DFT results

[HSE06-D3(BJ)//r2SCAN+rVV10 with a ωB97M-V cluster correction] α-cristobalite SiO2(101) with a single-silanol density of 4.9 nm⁻², reaction O-AlMe(OiPr)* + N2H4 → O-Al(OiPr)(NHNH2)* + CH4 (co-reactant's ligand exchange; following O-H* + AlMe2(OiPr) → O-AlMe(OiPr)* + CH4; the grafted Al is bonded to one O and one OH of the surface), slab area 1.63 nm² per cell (remark: not checked against measurements; includes a rearrangement of the surface): energy change on reactant adsorption (adsorbed minus separated) = -0.93 eV
[RPBE//r2SCAN+rVV10] H-Si(100) surface (2×1, 1 H on each dimer atom), etch step (*Si)2(*SiH)SiH + H2O2(g) → (*Si)(*SiH)SiH(OH) + *Si(OH) (H2O2 breaking the Si-Si back bond; doped with P; P in place of a subsurface Si, two bonds from the site), supercell cross-section 1.18 nm² (remark: not checked against measurements; a state is metallic, and so sensitive to the k-mesh): energy change on adsorption of the intact reactant (negative if bound) = 0.16 eV
[HSE06-D3(BJ)//r2SCAN+rVV10] LaF3(0001), ligand transfer F* + GeCl4 → Cl* + GeFCl3, which hands Cl to a top La atom (originally bonded to 9 F), 1.33 nm² cell (remark: not checked against measurements; other bonds change too): energy of adsorption before the reaction step (negative if bound) = -0.76 eV, ΔE_r from isolated reactants to desorbed products = -0.12 eV, reaction energy from the separated reactants to the adsorbed products, before desorption = -1.09 eV, E_des of the gaseous product = 0.97 eV
[rev-vdW-DF2//r2SCAN+rVV10] hydroxylated monoclinic HfO2(-111), with 2.3 terminal OH, 2.3 bridging OH and 2.3 H2O per nm², reaction O-H* + Hf(NMe2)4 → O-Hf(NMe2)3* + HNMe2 (first ligand exchange), 1.31 nm² cell (remark: not checked against measurements; includes a rearrangement of the surface): energy change on reactant adsorption (adsorbed minus separated) = -1.19 eV